Formula; Space group; Functional; Remark; Result
BiLaSe3; Pnma, no. 62; DFT (PBE); -; "density 6.72 g/cm³; energy above competing phases 38 meV/atom; cohesive energy 4.10 eV/atom"
SrLi2S2; P-3m1, no. 164; PBE0; -; band gap by PBE0 4.92 eV
RbCoF4; P4/mbm; r2SCAN+U; -; "density 4.06 g/cm³; energy above competing phases -33 meV/atom"
DySBr; Pmmn, no. 59; GW (G0W0 from r2SCAN); 4f levels left out; calculated band gap 4.64 eV